Relaxed structures from a DFT study of F on O's site next to Si on Hf's site in HfO2 (Pca21); on the O site with 3 Hf at a mean 2.10 Å

They can include metastable forms, forms that only their symmetry keeps from distorting, and reference structures, such as a clean host or a free molecule. Many lattices were held, and may come from another functional. Learned potentials proposed many of the starting structures, and made any amorphous part.

A supercell with the defect (1 F, 47 Hf, 95 O and 1 Si atoms, net moment 1 μB), relaxed in HSE06:
144
Lattice="-5.2461 -10.0602 5.0588 -5.2461 5.0301 -10.1176 5.2461 -5.0301 -10.1176" pbc="T T T"
Hf -0.163 -1.068 -17.777
O -1.186 0.354 -16.595
O -1.396 -4.792 -16.412
F -0.571 -2.251 -16.01
O -3.318 -2.77 -15.673
Hf -2.449 -6.191 -15.162
Hf 0.234 -3.953 -15.142
Si -2.752 -1.451 -14.78
O -3.841 -0.381 -13.982
O -3.841 -5.238 -13.895
O -1.207 -4.851 -13.889
O -1.181 0.262 -13.845
O -4.534 -7.896 -13.379
O -1.914 -7.209 -13.369
O 0.682 -2.842 -13.408
O -1.987 -2.172 -13.44
O -4.578 -2.91 -13.285
Hf 2.452 -3.844 -12.656
Hf -0.174 -1.13 -12.661
Hf -2.762 1.154 -12.678
Hf -2.79 -8.895 -12.636
Hf -5.434 -6.237 -12.622
Hf -0.182 -6.228 -12.615
Hf -2.819 -3.915 -12.605
O -3.964 -10.319 -11.391
O -1.38 -9.86 -11.375
O -4.032 -5.225 -11.376
O 1.213 -5.207 -11.406
O -1.425 -4.875 -11.371
O 3.842 -4.846 -11.439
O -4.027 -0.183 -11.42
O -1.419 0.179 -11.366
O -3.332 -7.904 -10.853
O 1.918 -2.853 -10.872
O -0.737 -2.199 -10.903
O -3.314 2.167 -10.853
O -0.701 -7.206 -10.816
O -5.925 -7.146 -10.774
O -3.338 -2.866 -10.833
O -5.96 -2.158 -10.797
Hf -2.436 -11.24 -10.119
Hf -5.1 -8.927 -10.139
Hf 0.185 -8.887 -10.093
Hf -2.464 -6.228 -10.093
Hf 2.796 -6.184 -10.139
Hf -5.081 -3.861 -10.111
Hf 0.18 -3.846 -10.11
Hf -2.453 -1.179 -10.116
Hf -5.052 1.187 -10.117
O 4.029 -4.848 -8.956
O -3.834 -10.247 -8.864
O -3.843 -5.207 -8.853
O 1.416 -5.224 -8.887
O -1.218 -4.831 -8.852
O -3.846 -0.184 -8.867
O -1.216 0.185 -8.86
O -1.203 -9.877 -8.846
O -6.469 -4.821 -8.845
O -6.47 0.219 -8.837
O 0.723 -2.823 -8.366
O -1.906 -12.228 -8.301
O -4.524 -7.866 -8.293
O 0.73 -7.879 -8.259
O -7.182 -7.169 -8.27
O -1.917 -7.209 -8.311
O 3.35 -7.173 -8.29
O -4.549 -2.849 -8.302
O -1.917 -2.172 -8.32
O -7.172 -2.149 -8.285
O -4.52 2.195 -8.323
Hf -0.169 -11.214 -7.564
Hf -2.812 -8.882 -7.584
Hf 2.472 -8.847 -7.576
Hf -5.422 -6.205 -7.587
Hf -0.18 -6.178 -7.586
Hf -8.047 -3.856 -7.591
Hf -2.807 -3.855 -7.584
Hf -5.429 -1.172 -7.593
Hf -0.165 -1.174 -7.604
Hf -2.801 1.187 -7.591
Hf 2.465 -3.905 -7.524
O 1.081 -5.074 -6.43
O -4.054 -10.246 -6.332
O 1.219 -10.16 -6.306
O -1.427 -9.877 -6.31
O -9.276 -5.21 -6.337
O -4.057 -5.213 -6.319
O -1.474 -4.858 -6.317
O -6.665 -4.823 -6.316
O -4.014 -0.217 -6.337
O -1.401 0.182 -6.338
O -0.703 -12.213 -5.772
O -3.33 -7.896 -5.771
O -5.95 -7.192 -5.769
O -0.704 -7.198 -5.764
O -3.335 -2.861 -5.772
O 1.936 -2.856 -5.752
O -8.579 -2.824 -5.802
O -0.707 -2.19 -5.81
O -5.95 -2.143 -5.768
O -3.308 2.125 -5.748
Hf 0.181 -13.899 -5.085
Hf -5.077 -8.879 -5.051
Hf -7.689 -6.21 -5.066
Hf 0.156 -3.867 -5.083
Hf -5.08 -3.848 -5.054
Hf -2.423 -1.186 -5.074
Hf -2.459 -11.249 -5.034
Hf 0.131 -8.881 -5.01
Hf -2.464 -6.207 -5.049
O -3.841 -10.234 -3.803
O -1.223 -9.89 -3.779
O -9.09 -5.204 -3.816
O -3.839 -5.214 -3.787
O -1.207 -4.86 -3.79
O -6.461 -4.842 -3.792
O -3.833 -0.198 -3.812
O -1.208 0.169 -3.816
O 0.723 -2.933 -3.255
O -1.897 -2.188 -3.268
O -1.921 -12.24 -3.228
O -4.544 -7.885 -3.242
O -7.159 -7.192 -3.247
O -1.926 -7.213 -3.24
O -4.535 -2.861 -3.237
Hf -2.807 -8.893 -2.514
Hf -5.416 -6.196 -2.522
Hf -0.206 -6.225 -2.496
Hf -2.791 -3.861 -2.521
Hf -0.16 -1.198 -2.541
O -4.033 -10.249 -1.271
O -1.409 -9.856 -1.259
O -1.412 -4.846 -1.255
O -4.025 -5.22 -1.249
O -3.328 -7.888 -0.706
O -5.951 -7.204 -0.727
O -3.326 -2.859 -0.716
O -0.699 -2.172 -0.736
Hf -2.441 -11.233 0.012
Hf -5.075 -8.888 0.001
Hf -2.46 -6.196 0.021
O -3.849 -10.255 1.262
O -3.821 -5.192 1.289
O -4.543 -7.876 1.808
